Compound; Space group; System; Method; Remark; Result
O4 Sn2 Ti1; P42/mbc, #135; O-site vacancy (V_O), Wyckoff position 8g (0.34, 0.84, 0.25); r2SCAN with HSE06 band edges; further charges may be stable; emission width at 300 K (electron capture at charge +2) 0.39 eV
Sc2Te1.875Se1.125; Fddd, #70; disordered solid solution; HSE06; -; "calculated band gap with spin-orbit coupling 0.54 eV; calculated gap bowing 0.44 eV"
La3 O6 Y1; R-3, #148; substitutional Mg on the La site (Mg_La); HSE06; -; "transition level above valence band (+2/+1) 0.63 eV; transition level below conduction band (+2/+1) 4.75 eV; transition level above valence band (+1/-1) 1.23 eV; transition level below conduction band (+1/-1) 4.15 eV"
SrHg2; Imma; (011) surface, ending in Hg over Sr; r²SCAN; -; work function 2.9 eV
filled skutterudite TbFe4P12; -; (110) surface, outermost layer 2 P, subsurface Fe2P2; r²SCAN; -; work function 4.9 eV
Al3 La1 Ni2; Cmcm, #63; (111) surface, outermost layer La, subsurface Ni; r²SCAN; -; surface energy 1.7 J/m²
1T-hafnium(IV) sulfide; -; substitutional Dy on the Hf site (Dy_Hf); r2SCAN+rVV10 with HSE06 band edges; 4f levels left out; "transition level above valence band (0/-1) 0.03 eV; transition level below conduction band (0/-1) 1.83 eV"
Bi1 Rh1 S1; P213, #198; Rh-site vacancy (V_Rh); r2SCAN with HSE06 band edges; further charges may be stable; "unpaired electrons (charge +1) 2; unpaired electrons (charge -1) 0.00; unpaired electrons (charge -2) 1; unpaired electrons (charge -3) 0.00"
Fe1 Pd1 Te4; P2/m, #10; -; r2SCAN+rVV10; -; "exfoliation energy 32.7 meV/Å²; exfoliation energy 149 meV/atom; layer states at Fermi level 0.24 per eV per atom; layer band overlap 0.13 eV; layer work function 4.78 eV"
N4 Ta2 Zn1; Fd-3m, #227; (111) surface, outermost layer a half-occupied layer of Ta, subsurface Zn, from the bulk band edges; r²SCAN; -; ionization potential 3.5 eV
Br1 Cr1 S4 Sb2; C2/m, #12; -; r2SCAN+rVV10; -; "layer electron affinity 4.26 eV; layer thickness between outermost nuclei 2.99 Å; layer spacing in the crystal 4.39 Å; shortest contact between layers 3.14 Å"
Ag2GaBS4; I-4; (102) surface, ending in S over Ag2GaBS, from the bulk band edges; HSE06; -; ionization potential 6.4 eV
CrVO4-type indium orthophosphate; -; substitutional N on the O site (N_O), Wyckoff position 8g (0.24, 0.47, 0.25); r2SCAN with HSE06 band edges; -; "zero phonon line (hole capture at charge -1) 2.33 eV; relaxation energy (hole capture at charge -1) 1.20 eV; mean phonon energy (hole capture at charge -1) 71 meV; lower bound on the Huang Rhys factor (hole capture at charge -1) 16.9; classical barrier to nonradiative capture (hole capture at charge -1) 0.27 eV; emission peak if radiative (hole capture at charge -1) 1.13 eV"
barium magnesium tantalum oxide; P-3m1, #164; substitutional Ti on the Ta site (Ti_Ta), under the most favorable growth conditions for the defect; r2SCAN with HSE06 band edges; -; formation energy with Fermi level in mid gap -0.51 eV
Er2Ge2O7; P41212; N on O's site, site 8b at 0.06 0.66 0.18; HSE06; 4f levels left out; "transition level above valence band (+3/+2) 0.75 eV; transition level below conduction band (+3/+2) 5.02 eV; transition level above valence band (0/-1) 2.49 eV; transition level below conduction band (0/-1) 3.28 eV"
Bi1 In1 Te2; R-3m, #166; (10-11) surface, outermost layer a half-occupied layer of In, subsurface Te; r2SCAN+rVV10; -; outer atoms move out from slab middle (In) -0.18 Å